low-density a-InGaZnO$_{4}$ model with ρ = 5.24 g·cm⁻³, In atom (bonded to 4 O and 1 H; to 6 O without the defect; 1.93 Å from the defect) at an O vacancy holding two H (charge 0; as two H on metals; the missing O was bonded to 2 In and 2 Zn; nearest metals Zn at 2.1 Å, In at 2.2 Å, Zn at 2.6 Å, In at 3.2 Å and Ga at 3.4 Å) / HSE06 on r2SCAN geometries (remark: such values missed their lab check, which had only other elements; a learned potential made the glass; includes a lasting rearrangement of the glass; the sign means little, as η is near 1) / indium-115 quadrupolar coupling C_Q: -203 MHz